double perovskite LiSr2ReO6 (No. 87) (gap: HSE06, wavelength: 267, period: 108, width: 32, height: 161) was studied in Meep, on r2SCAN with the gap of HSE06, where its WGP ER (λ = 267 nm) equals 32.1 dB and its wire-grid polarizer transmittance at 267 nm equals 46 %.